Computed values

Formula & System & Method & Remark & Result \\
\hline
aniline adsorbed on Mo(110), with half a layer of O in threefold hollows (2×1) & coverage 0.89 per nm², intact & RPA@PBEsol//r2SCAN+rVV10 & not checked against measurements & E$_{slab}$+ads − E$_{slab}$ − E$_{ads}$,free -1.29 eV \\
pyridine adsorbed on fluorinated monoclinic HfO2(001), with 7.6 bridging F per nm² & molecular adsorbate, areal density 0.95 nm⁻² & RPA@PBEsol//r2SCAN+rVV10 & not checked against measurements; one of several forms of this termination; the surface is metastable, as it has a lower form & E$_{slab}$+ads − E$_{slab}$ − E$_{ads}$,free -1.49 eV \\
HfCl$_{4}$/β-Si$_{3}$N$_{4}$(10$\bar{1}$0) (clean surface) & molecular adsorbate, areal density 0.76 nm⁻² & RPBE-D3//r2SCAN+rVV10 & not checked against measurements; partly dissociated, with a bond stretched by over 18%; at best metastable, as a reacted form is lower in r2SCAN+rVV10 & E$_{slab}$+ads − E$_{slab}$ − E$_{ads}$,free -1.79 eV \\
Zr(NEt2)4 adsorbed on hydroxylated α-Al2O3(0001), with 15.3 bridging OH per nm² & molecular adsorbate, areal density 0.73 nm⁻² & ωB97M-V//r2SCAN+rVV10 & not checked against measurements & E$_{slab}$+ads − E$_{slab}$ − E$_{ads}$,free -1.33 eV \\
atomic N adsorbed on dried amorphous SiO2, with strained, exposed Si and 1.4 free OH per nm² & coverage 0.69 per nm² & HSE06-D3//r2SCAN+rVV10 & the same calculation in r2SCAN+rVV10 missed its lab check; one small patch, and a learned potential made the glass; the surface is metastable, as it has a lower form; a bond of the surface opens & E$_{slab}$+ads − E$_{slab}$ − E$_{ads}$,free -1.84 eV; adsorption energy E$_{ads}$, with ½ E(N$_{2}$) as the adsorbate reference 3.07 eV \\
Si2H6 adsorbed on TiN(111), with a full layer of NH in the places of the next N & coverage 1.08 per nm², intact & vdW-DF2 & not checked against measurements; an idealized termination & E$_{slab}$+ads − E$_{slab}$ − E$_{ads}$,free -0.31 eV \\
CHF3 adsorbed on Ge(100)-(2×1), with one H on each dimer atom & coverage 0.78 per nm², intact & HSE06-D3//r2SCAN+rVV10 & not checked against measurements & E$_{slab}$+ads − E$_{slab}$ − E$_{ads}$,free -0.18 eV \\
adsorbed BCl$_{3}$ on a bare α-MoO$_{3}$ (010) surface & molecular adsorbate, areal density 0.77 nm⁻² & HSE06-D3//r2SCAN+rVV10 & not checked against measurements & E$_{slab}$+ads − E$_{slab}$ − E$_{ads}$,free -0.35 eV \\